| compound | space group | system | functional | remark | vacuum work function [eV] |
|---|---|---|---|---|---|
| Sc2Se (1 0 0) | Pnma | t_film = 3.6 Å | vdW-DF3-opt1 | - | 3.66 |
| Cu3Mg3Ca (0001) | P63/m | t_film = 8.4 Å | r²SCAN+D3(BJ)-ATM | - | 3.52 |
| Sc3ZnN | R-3c | (10-10) surface, 3.5 Å film | HISS | - | 2.96 |
| TaOI2 | - | neutral Ta monovacancy (V_Ta) in a sheet, 32-atom supercell | DFT (PBEsol) | doubtful: the cell isn't fully relaxed | 5.16 |
| InRuZrSc (1 1 0) | P4mm | t_film = 9.1 Å | DFT (PBEsol) | - | 4.07 |
| Mo2V (0 0 1) | C2/m | t_film = 17.4 Å | r²SCAN+rVV10 | - | 4.71 |
| GaSc4C2Sb (11-20) | P-6m2 | t_film = 6.6 Å | DFT-LDA | - | 3.22 |
| Ga2InPd8 (0 0 1) | Immm | t_film = 18.2 Å | HSE06 hybrid DFT | - | 4.80 |
| Cr2MoW3 (1 1 0) | P4/mmm | t_film = 6.5 Å | r2SCAN meta-GGA | - | 4.87 |
| BiIn3Te4 (1 0 0) | I4/mmm | t_film = 6.2 Å | HSE06 hybrid DFT | doubtful | 4.27 |
| Au3In4Sb2 | Immm | (100) surface, 9.3 Å film | r2SCAN meta-GGA | - | 4.23 |
| SnCu2Sc2 (1 0 0) | Cmmm | t_film = 8.3 Å | r2SCAN meta-GGA | - | 4.21 |
| Ag2ZrHf | - | slab model of the (110) surface, about 7 Å thick, with niobium in place of the outermost zirconium | HSE06 hybrid DFT | - | 4.09 |
| BiGaSr (1 0 0) | Pnma | t_film = 12.5 Å | vdW-DF3-opt1 | - | 4.04 |
| Ga2Os (0 0 1) | Fddd | t_film = 4.3 Å | TASK | doubtful | 4.35 |
| Ru2SrBaO6 (1 0 0) | I-42m | t_film = 11.1 Å | DFT (PBEsol) | doubtful | 4.46 |